Computed values

Compound & Space group & System & experimental value & Functional & Remark & Result \\
\hline
monoclinic Cl2LaSe2 & C2/m, #12 & - & - & optPBE-vdW & - & cell volume per atom 31 Å³/atom \\
tetragonal LiAgGa2S4 (lithium silver gallium sulfide) & I-4, #82 & - & - & SG4 & - & orientationally averaged electronic relative permittivity ε_r,∞ 5.947; n_avg (long-wavelength limit, mean over directions) 2.439; double refraction (n_e − n_o) -0.001 \\
TaIrCuAl & F-43m & - & - & mBEEF & - & E_f -0.6 eV/atom \\
trigonal NaPbIrH6 (sodium lead iridium hydride) & P3m1, #156 & - & - & r²SCAN+rVV10 & - & cell volume per atom 11 Å³/atom \\
tetragonal BGaP2 & P-4m2, #115 & under 2 GPa pressure & - & GW (G0W0@r²SCAN) & - & theoretical E_gap 1.3 eV \\
monoclinic P2Sc3Se2 & C2/m, #12 & - & - & r²SCAN & - & density of electronic states g(E) within roughly 0.2 eV on either side of the Fermi level 0.381 states/eV per atom \\
BePbS2 & C2/m & - & - & GGA-PBEsol & - & mass density 5.682 g/cm^3; average nearest-neighbor distance 2.261 Å; length of lattice vector a 17.43 Å; cell length b 3.597 Å; lattice constant c 8.177 Å; interaxial angle β in the conventional cell 106.5 deg \\
tetragonal YNi2Si2 (yttrium nickel silicide) & I4/mmm, #139 & +2% (110) biaxial strain & - & r²SCAN & - & strain component in the direction normal to (110) -1.712 % \\
Mg6GeO8 & Fm-3m & - & - & GGA-PBEsol & - & E_f -2.6 eV/atom \\
trigonal Hf2ZrVN4 (hafnium zirconium vanadium nitride) & P3m1, #156 & - & - & WC & - & density of electronic states g(E) within roughly 0.2 eV on either side of the Fermi level 0.497 states/eV per atom \\
rhombohedral Ba2CaO3S3Zn3 & R3, #146 & -3% (0001) biaxial strain & - & r²SCAN & - & strain energy 15.11 meV/atom; mean in-plane stress σ_∥ (positive = tensile) -4.194 GPa \\
CsRb3I8 & Cm & - & - & GGA-PBEsol & - & mean radius of the first coordination shell around the iodine site 3.083 Å \\
AlGa3P4 & Amm2 & - & - & GGA-PBEsol & - & Γ-point frequency of the computational cell's topmost phonon branch 451.7 cm-1; ΔH_mix relative to AlP (P42/mnm) and GaP (P42/mnm) 3.279 meV/atom \\
orthorhombic AgBaCaIrN & Imma, #74 & +1% (001) biaxial strain & - & r²SCAN+SOC & - & theoretical E_gap 0.0 eV \\
orthorhombic ordered InTe0.5S0.5 & Pmn21, #31 & - & - & AK13 & doubtful & theoretical E_gap 1.2 eV \\
monoclinic intermetallic NiPtPd8Bi2 & C2/m, #12 & under 3 GPa pressure & - & vdW-DF3-opt2 & - & density of electronic states g(E) within roughly 0.4 eV on either side of the Fermi level 0.873 states/eV per atom \\
VPb2I6 & C2/m & on the lattice of VSn2I6 & - & LDA & - & highest spin moment of any atom 3.141 Bohr magnetons \\
orthorhombic intermetallic VCo2 & Immm, #71 & - & - & MACE-MPA-0 (machine-learned potential) & - & Voigt–Reuss–Hill shear modulus 75.37 GPa; VRH-averaged elastic modulus E 202.6 GPa; ν_VRH 0.344; longitudinal acoustic velocity (polycrystalline average) 6.168 km s⁻¹; transverse sound velocity v_t of the polycrystalline aggregate 3.010 km s⁻¹; elastic Debye temperature θ_D 449.5 K \\
tetragonal ordered ZnSn0.5Ge0.5As2 & I-4, #82 & - & - & r²SCAN & - & cell volume per atom 24 Å³/atom \\
BaZn2GeAl & I4mm & - & - & SevenNet-0 (machine-learned potential) & doubtful: it relaxed to a cell whose proportions differ from the given one's by over 8% & c44 13.69 GPa; ν_VRH 0.362; longitudinal acoustic velocity (polycrystalline average) 3.343 km s⁻¹; transverse sound velocity v_t of the polycrystalline aggregate 1.553 km s⁻¹; elastic Debye temperature θ_D 183.8 K \\
Cs4K2Rb2Se3S & Fmm2 & - & - & HSE & - & cell volume per atom 45 Å³/atom \\
orthorhombic ordered Mg0.25Cd0.75S0.25Te0.75 & Amm2, #38 & - & - & GGA-PBEsol & - & lowest optical phonon frequency at Γ (imaginary shown as negative) 28.83 cm-1 \\
orthorhombic Ge2MoNbSi2 & Amm2, #38 & - & - & r²SCAN & - & mass density 7.294 g/cm^3; average nearest-neighbor distance 2.679 Å; length of lattice vector a 4.663 Å; cell length b 4.669 Å; lattice constant c 8.162 Å; average nearest-neighbor distance at the 10-coordinate Nb site 2.701 Å \\
orthorhombic ordered In0.75Ga0.25P0.5Sb0.5 & Pmm2, #25 & - & - & PET-MAD-S 1.6 (machine-learned potential) & - & bulk modulus K 54 GPa \\
orthorhombic intermetallic V2MoAl & Ama2, #40 & - & - & r²SCAN & - & mass density 6.594 g/cm^3; average nearest-neighbor distance 2.453 Å; length of lattice vector a 4.870 Å; cell length b 6.718 Å; lattice constant c 6.922 Å; average nearest-neighbor distance at the 14-coordinate V site 2.811 Å \\
trigonal MoS3TeZr & P3m1, #156 & under 4 GPa pressure & - & LDA & - & density of electronic states g(E) within roughly 0.2 eV on either side of the Fermi level 0.666 states/eV per atom; highest spin moment of any atom 0.000 Bohr magnetons \\
triclinic MgCdZnTe3 (magnesium cadmium zinc telluride) & P1, #1 & - & - & optB86b-vdW+U & - & theoretical lowest direct band-gap energy E_dir 1.501 eV \\
tetragonal ScAlGe (scandium aluminum germanide) & I4/mmm, #139 & - & - & GGA-PBEsol & - & c33 222.2 GPa; c44 33.45 GPa; unscreened plasma energy averaged over polarisation directions 4.104 eV; bare in-plane plasma frequency ω_p,ab 4.103 eV; free-carrier plasma energy in the c direction 4.104 eV; (ρλ)_avg over directions 15.66 10⁻¹⁶ Ω m² \\
hexagonal intermetallic ScPt2Zn3 & P6/mmm, #191 & - & - & PET-MAD-S 1.6 (machine-learned potential) & - & c44 53.56 GPa; ν_VRH 0.333; longitudinal acoustic velocity (polycrystalline average) 4.291 km s⁻¹; transverse sound velocity v_t of the polycrystalline aggregate 2.146 km s⁻¹; elastic Debye temperature θ_D 283.4 K \\
alpha-calcium difluoride & - & +1% (110) biaxial strain & unstrained CaF2 (Fm-3m): thermal conductivity 9.5 W/(m K) (298 K) & GGA-PBEsol & - & lowest optical phonon frequency at Γ (imaginary shown as negative) 231.8 cm-1; mean κ_lat (T = 300 K) 7.567 W m⁻¹ K⁻¹; isotropic average of the lattice thermal conductivity tensor at 300 K in the absence of isotopic disorder 7.596 W m⁻¹ K⁻¹ \\
Ti2IrSi3 & P4/mmm & - & - & HSEsol & - & theoretical E_gap 0.0 eV \\
La2S2HF & P-6m2 & - & - & GGA-PBEsol & - & orientationally averaged electronic relative permittivity ε_r,∞ 6.755; n_avg (long-wavelength limit, mean over directions) 2.599; double refraction (n_e − n_o) -0.022 \\